Computed values

1. InP, As_In, spin state with total moment 1 μB for defect charge +1 and 0 μB for defect charge 0: HISS (remark: such barriers missed their lab check, and real ones can be far lower) Marcus barrier for conduction-band electron capture by the +1 charge state 0.19 eV, height of the crossing point above the initial-state minimum in the configuration coordinate diagram, hole capture at q = 0 1.54 eV, Marcus activation energy for hole capture by the defect in charge state 0 1.04 eV
2. hexagonal La2O3, C_La, total magnetic moment 3 μB for q = +4 and 2 μB for q = +3, metastable configuration at q = +3: HSE06 (remark: it has rearranged away from the named sites; the same atoms are lower as another defect; the spin is unsure; the host also self-traps holes; from an extrapolated curve; such barriers missed their lab check, and real ones can be far lower) Marcus activation energy for hole capture by the defect in charge state +3 0.11 eV